DFT results

| Compound | Space group | Functional | Result |
|---|---|---|---|
| Co7Ga | Fm-3m | r²SCAN | interband ε2 (0.5 eV) 151; interband ε2 (0.75 eV) 81; interband ε2 (1 eV) 51; interband ε2 (1.25 eV) 32; interband ε2 (1.5 eV) 27; interband ε2 (2 eV) 18 |
| C15H9Br3N2O4S | P-1 | r2SCAN+rVV10 | nearest neighbours (H–O) 1.01 Å; nearest neighbours (H–N) 1.02 Å; nearest neighbours (C–H) 1.08 Å; nearest neighbours (C–O) 1.24 Å; nearest neighbours (C–C) 1.37 Å; nearest neighbours (O–S) 1.44 Å |
| B2 RbH | - | r2SCAN shifted to the HSE06 gap | onset of direct absorption at 10 per μm 4.44 eV; direct absorption at 589 nm 0.00 per μm; efficiency of an ideal solar cell 0.5 μm thick by direct absorption 0.0 % |
| CrPaRuO6 | P-31c | r2SCAN+U shifted to the HSE06 gap | refractive index at 589 nm (across c) 1.77; refractive index at 589 nm (along c) 1.25 |
| Y6BiSb2As3 | C2/m | r2SCAN+rVV10 | absorption of a small sphere in water (400 to 700 nm) 11 μm²/μm³; absorption of a small sphere in water (700 to 1350 nm) 5.0 μm²/μm³ |
| Mn6Ga5 | P6_3/mmc | r²SCAN | shear modulus 62.8 GPa; Young's modulus 151 GPa; Poisson ratio 0.20; density 6.94 g/cm³; hydrostatic bulk modulus 83.2 GPa; universal anisotropy index 0.02 |
| CaNi2Al3 | P6/mmm | r²SCAN | absorption of a small sphere in water (400 to 700 nm) 17 μm²/μm³; absorption of a small sphere in water (700 to 1350 nm) 9.0 μm²/μm³ |
| PdGeF6 | R-3 | r²SCAN | bulk over shear modulus 1.32; longitudinal sound speed 3.85 km/s; transverse sound speed 2.37 km/s; mean sound speed 2.61 km/s; Debye temperature 335 K; minimum lattice thermal conductivity 0.89 W/(m K) |
| Ti4GaAl | P4/mmm | r²SCAN | states at the Fermi level per eV per atom of its element (Ti 3d) 0.71; states at the Fermi level per eV per atom of its element (Ga 4s) 0.009; states at the Fermi level per eV per atom of its element (Ga 4p) 0.21; states at the Fermi level per eV per atom of its element (Al 3p) 0.17 |
| CsLiSbCl6 | P312 | r2SCAN+rVV10 | nearest neighbours (Sb–Cl) 2.52 Å; nearest neighbours (Li–Cl) 2.55 Å; nearest neighbours (Cs–Cl) 3.42 Å |
| LiSrGe2 | Pnma | r²SCAN | interband ε2 (0.5 eV) 8.3; interband ε2 (0.75 eV) 5.3; interband ε2 (1 eV) 4.1; interband ε2 (1.25 eV) 4.0; interband ε2 (1.5 eV) 6.6; interband ε2 (2 eV) 11 |
| Zr3Cu2 | P4/mmm | r²SCAN | states at the Fermi level 0.64 per eV per atom |
| ZnPt3O6 | Cmmm | r²SCAN | mean Bader basin volume (Zn) 9.6 Å³; mean Bader basin volume (Pt) 14.3 Å³; mean Bader basin volume (O) 10.0 Å³ |
| MnBrF | P2_1/m | r2SCAN+U+rVV10 | electron mass (at 13° from c) 0.45 m_e; electron mass (across that direction) 0.41 m_e |
| HgBeO2 | I-42d | r²SCAN | mean Bader charge (Hg) 0.96 e; mean Bader charge (Be) 1.76 e; mean Bader charge (O) -1.36 e |
| VIrAl2 | Fm-3m | r²SCAN | interband ε2 (0.5 eV) 18; interband ε2 (0.75 eV) 9.6; interband ε2 (1 eV) 13; interband ε2 (1.25 eV) 12; interband ε2 (1.5 eV) 8.9; interband ε2 (2 eV) 6.3 |